Calculated properties

GAM predicts that VWRhPt (Pmmm) has an electronic DOS in a window of about ±0.2 eV centered on the Fermi energy of 0.589 states/eV per atom, an average band velocity magnitude at EF of 5.256 10⁵ m/s, a VRH shear modulus G of 157.2 GPa, a modulus of elasticity (Hill average) of 390.8 GPa, a ν (Hill average) of 0.243 and a polycrystalline longitudinal sound velocity of 5.514 km s⁻¹. PBEsol+SOC predicts that Ta5Cr (P4/mmm) has an electronic DOS in a window of about ±0.2 eV centered on the Fermi energy of 1.276 states/eV per atom. PBEsol predicts that TiNbAlC (P-3m1) has an electronic DOS in a window of about ±0.2 eV centered on the Fermi energy of 0.302 states/eV per atom. PBEsol predicts that Hf3V2CN4 (P3m1) (at the lattice parameters of Nb3V2CN4) has an electronic DOS in a window of about ±0.2 eV centered on the Fermi energy of 0.650 states/eV per atom and a degree of spin polarisation around EF of -6.24 %. HSE06 gives Au2PdIn (I-4m2) an electronic DOS in a window of about ±0.2 eV centered on the Fermi energy of 0.311 states/eV per atom. HSE06 gives Ru3Mo3Al2 (R32) an electronic DOS in a window of about ±0.2 eV centered on the Fermi energy of 0.445 states/eV per atom, a VRH shear modulus G of 100.7 GPa, a modulus of elasticity (Hill average) of 266.9 GPa, an elastic tensor component C11 of 380.3 GPa, an elastic tensor component C12 of 194.2 GPa and an elastic tensor component C13 of 191.4 GPa. PBEsol+SOC predicts that NbVMn2 (Fm-3m) has an electronic DOS in a window of about ±0.2 eV centered on the Fermi energy of 0.396 states/eV per atom. LDA (VWN) gives Nb4AlC2As (P-6m2) an electronic DOS in a window of about ±0.2 eV centered on the Fermi energy of 0.380 states/eV per atom. PBEsol predicts that ScAgCuAl (F-43m) has an electronic DOS in a window of about ±0.2 eV centered on the Fermi energy of 0.404 states/eV per atom, an average band velocity magnitude at EF of 5.726 10⁵ m/s, a VRH shear modulus G of 37.85 GPa, a modulus of elasticity (Hill average) of 102.1 GPa, an elastic tensor component C11 of 139.0 GPa and an elastic tensor component C12 of 99.37 GPa. TM gives Pt7Ag (Fm-3m) an electronic DOS in a window of about ±0.2 eV centered on the Fermi energy of 1.251 states/eV per atom. rev-vdW-DF2 gives Nb2CSe2 (R-3m) an electronic DOS in a window of about ±0.2 eV centered on the Fermi energy of 0.220 states/eV per atom. r2SCAN gives RuNi2Al3 (P4/mmm) an electronic DOS in a window of about ±0.2 eV centered on the Fermi energy of 0.347 states/eV per atom, a VRH shear modulus G of 108.4 GPa, a modulus of elasticity (Hill average) of 272.6 GPa, an elastic tensor component C11 of 286.9 GPa, an elastic tensor component C12 of 147.1 GPa and an elastic tensor component C13 of 118.8 GPa. PBEsol predicts that HfTi3Ga2N2 (P3m1) has an electronic DOS in a window of about ±0.2 eV centered on the Fermi energy of 0.388 states/eV per atom, a VRH shear modulus G of 114.9 GPa, a modulus of elasticity (Hill average) of 281.1 GPa, an elastic tensor component C11 of 316.1 GPa, an elastic tensor component C12 of 89.69 GPa and an elastic tensor component C13 of 103.5 GPa. PBEsol gives VSi2 (Fddd) (biaxial ε∥ = -1.5%, (100) plane) an electronic DOS in a window of about ±0.2 eV centered on the Fermi energy of 0.509 states/eV per atom, an energy relative to the unstrained structure of 8.149 meV atom⁻¹ and an average in-plane stress (tensile positive) of -7.224 GPa. SOGGA gives Cu2Te2S (C2/m) an electronic DOS in a window of about ±0.2 eV centered on the Fermi energy of 0.454 states/eV per atom. r2SCAN predicts that Zr4CdAg (P4/mmm) has an electronic DOS in a window of about ±0.2 eV centered on the Fermi energy of 0.833 states/eV per atom, a free-carrier plasma energy averaged over all directions of 3.081 eV, a free-carrier plasma energy in the ab plane of 3.281 eV, an intraband plasma energy for polarisation parallel to the c axis of 2.635 eV, a directionally averaged resistivity–mean free path product of 20.28 10⁻¹⁶ Ω m² and a resistivity–mean free path product in the basal plane of 16.64 10⁻¹⁶ Ω m². LDA gives TiBC (P6_3/mmc) (at the lattice parameters of ScBC) an electronic DOS in a window of about ±0.2 eV centered on the Fermi energy of 0.556 states/eV per atom. PBEsol+SOC predicts that MoRu (Pm-3m) (remark: doubtful) has an electronic DOS in a window of about ±0.2 eV centered on the Fermi energy of 1.948 states/eV per atom and a max. atomic spin moment ms of 0.292 μ_B. r2SCAN predicts that NiAs-type SnCu (shear strain of +3% between the [0001] and [11-20] directions) has an electronic DOS in a window of about ±0.2 eV centered on the Fermi energy of 0.318 states/eV per atom, an average band velocity magnitude at EF of 11.75 10⁵ m/s, an energy relative to the unstrained structure of 2.697 meV atom⁻¹ and a stress in shear of 1.611 GPa. BEEF-vdW gives TiV2SiC4 (P3m1) an electronic DOS in a window of about ±0.2 eV centered on the Fermi energy of 0.397 states/eV per atom. HSE06 gives HfTa3Nb4 (P4/mmm) an electronic DOS in a window of about ±0.2 eV centered on the Fermi energy of 1.241 states/eV per atom. PBEsol gives NiPd (R-3m) an electronic DOS in a window of about ±0.2 eV centered on the Fermi energy of 1.573 states/eV per atom, an average band velocity magnitude at EF of 2.647 10⁵ m/s, a degree of spin polarisation around EF of -67.56 % and a max. atomic spin moment ms of 0.807 μ_B. HSEsol predicts that ZnPdAu6 (I4/mmm) (remark: doubtful) has an electronic DOS in a window of about ±0.2 eV centered on the Fermi energy of 0.273 states/eV per atom. HSE06 gives Pb2Si3Ge5 (R3m) an electronic DOS in a window of about ±0.2 eV centered on the Fermi energy of 0.058 states/eV per atom. PBEsol predicts that fcc Pd (biaxial ε∥ = +1.6%, (110) plane) has an electronic DOS in a window of about ±0.2 eV centered on the Fermi energy of 2.226 states/eV per atom, an average band velocity magnitude at EF of 2.954 10⁵ m/s, a free-carrier plasma energy averaged over all directions of 7.388 eV, a directionally averaged resistivity–mean free path product of 4.164 10⁻¹⁶ Ω m², an energy relative to the unstrained structure of 6.251 meV atom⁻¹ and an average in-plane stress (tensile positive) of 4.405 GPa. Experiment gives unstrained Pd (Fm-3m) a plasma energy of 5.5 eV. SCAN+rVV10 predicts that D022 NbAl3 has an electronic DOS in a window of about ±0.2 eV centered on the Fermi energy of 0.143 states/eV per atom. r2SCAN gives Ge3Sn6C (R3m) (at a pressure of 3 GPa) an electronic DOS in a window of about ±0.2 eV centered on the Fermi energy of 0.133 states/eV per atom. r2SCAN gives Ag4Zn2Al (I4/mmm) an electronic DOS in a window of about ±0.2 eV centered on the Fermi energy of 0.269 states/eV per atom. r2SCAN predicts that SnIn2GeN4 (I-42m) has an electronic DOS in a window of about ±0.2 eV centered on the Fermi energy of 0.098 states/eV per atom. PBEsol+SOC predicts that WMoPt4 (P4/mmm) (uniaxial [001] strain of +2.4%, laterally clamped) has an electronic DOS in a window of about ±0.2 eV centered on the Fermi energy of 0.681 states/eV per atom. r2SCAN gives CaAuZn2Pb (I4mm) an electronic DOS in a window of about ±0.2 eV centered on the Fermi energy of 0.424 states/eV per atom. TPSS predicts that AlB2-type YSi2 (-0.8% strain applied along the [0001] axis) has an electronic DOS in a window of about ±0.2 eV centered on the Fermi energy of 0.569 states/eV per atom and an average band velocity magnitude at EF of 7.179 10⁵ m/s.